compound  symmetry  case  theory  remark  result
MgO  No. 225  palladium-for-magnesium substitution (PdMg), charge +2, atom: Mg with 6 O at 2.06 to 2.14 Å, 3.0 Å from the defect  HSE06 ΔSCF on r2SCAN geometries  such values missed their lab check, which had only other elements; the frozen core may make Mg's shifts 10 to 20% too large  core-level Mg 2p binding-energy shift (relative to the perfect crystal) 0.80 eV
cubic diamond (C)  -  magnesium–aluminum defect pair (MgC–AlC), charge -1, atom: Mg with 9 C at 1.82 to 2.10 Å and 1 Al at 2.19 Å, part of the defect  r2SCAN ΔSCF  such values missed their lab check, which had only other elements; one k-point can split like atoms by about 0.3 eV; the frozen core may make Mg's shifts 10 to 20% too large  core-level Mg 2p binding-energy shift (relative to Mg on C's site at charge -2) 3.71 eV; initial-state part of the Mg 2p shift (relative to Mg on C's site at charge -2) 3.63 eV; final-state (screening) part of the Mg 2p shift (relative to Mg on C's site at charge -2) 0.08 eV
HfZrO₄  No. 7  silicon–magnesium defect pair (SiHf–MgHf), polar orthorhombic phase, Hf and Zr in alternate (001) planes, charge -2, atom: Mg with 7 O at 2.03 to 2.46 Å, part of the defect  PBEsol ΔSCF on r2SCAN geometries  such values missed their lab check, which had only other elements; the frozen core may make Mg's shifts 10 to 20% too large  core-level Mg 2p binding-energy shift (relative to Mg on Hf's site at charge -2) 0.15 eV
B4 ZnO  -  magnesium–silver defect pair (MgZn–AgZn), charge -1, atom: Mg with 4 O at 1.91 to 1.96 Å, part of the defect  r2SCAN ΔSCF  such values missed their lab check, which had only other elements; the frozen core may make Mg's shifts 10 to 20% too large  core-level Mg 2p binding-energy shift (relative to Mg on Zn's site at charge 0) -0.55 eV; initial-state part of the Mg 2p shift (relative to Mg on Zn's site at charge 0) -0.52 eV; final-state (screening) part of the Mg 2p shift (relative to Mg on Zn's site at charge 0) -0.03 eV
h-BN  No. 194  magnesium–magnesium defect pair (MgB–MgB), at the measured lattice, charge 0, atom: Mg with 5 N at 1.95 to 2.43 Å and 2 B at 2.34 to 2.43 Å, part of the defect  r2SCAN ΔSCF  such values missed their lab check, which had only other elements; the frozen core may make Mg's shifts 10 to 20% too large  core-level Mg 2p binding-energy shift (relative to Mg on B's site at charge -1) 2.80 eV; initial-state part of the Mg 2p shift (relative to Mg on B's site at charge -1) 2.76 eV; final-state (screening) part of the Mg 2p shift (relative to Mg on B's site at charge -1) 0.04 eV